Simulation summary

| formula | space group | case | functional | remark | bulk modulus [GPa] |
|---|---|---|---|---|---|
| GaInTe₂ | I4/mcm, tetragonal | - | GGA-PBEsol | - | 29 |
| B₄N₅Sc | I-4, tetragonal | - | SevenNet-l3i5 (machine-learned potential) | - | 262 |
| CaCu₂In | R-3m, rhombohedral | - | r²SCAN | - | 52 |
| ErSBr | Pmmn | - | PET-OMat-S+D3(BJ) (machine-learned potential) | doubtful: the cell is unstable against strain in DFT | 24 |
| Ba2ZrO4 | I4/mmm | on the lattice of Ba2AlO4 | GGA-PBEsol | - | 226 |
| Cl₂HK | R-3m, rhombohedral | - | HSE | - | 11 |
| GaB2NSb2 | P3m1 | - | r²SCAN | - | 104 |
| Y6Ga2O | Fm-3m | - | r²SCAN | - | 66 |
| NiPtW₂ | Pmmm, orthorhombic | - | MACE-MPA-0 (machine-learned potential) | - | 305 |
| Co₇Ta₂ | C2/m, monoclinic | - | MACE-MPA-0 (machine-learned potential) | - | 241 |
| Ag₃Bi₄La₃ | I-43d, cubic | - | MACE-MPA-0 (machine-learned potential) | - | 54 |
| SrCu2GeS4 | I-42m | - | GGA-PBEsol | - | 62 |